First-principles data

## K2RhO2F in P-3m1
PET-OMat-S (machine-learned potential) results
lowest ω_opt(Γ) (< 0 if imaginary): 94.54 cm⁻¹